Calculated properties

adsorbed H$_{2}$O on Mo(110) (cyclopentadienyl precoverage 2.3 nm⁻²), A = 1.75 nm² by rev-vdW-DF2 -> shortest adsorbate-to-substrate O–Mo bond distance 2.38 Å, O–H bond length in the adsorbate 0.99 Å